First-principles data

bilayer of ZrSSe (S-Zr-Se from the bottom) on SnSe$_{2}$ in AbC BaC stacking, atomic planes listed from the bottom, A/B/C for anions, layers strained to share one in-plane unit cell by optB86b-vdW (remark: not checked against measurements; sensitive to the choice of valence shells) → energy referenced to the AbC AcB stacking order -13.07 meV per unit cell, vdW gap d$_{vdW}$ (atomic plane to atomic plane) 2.995 Å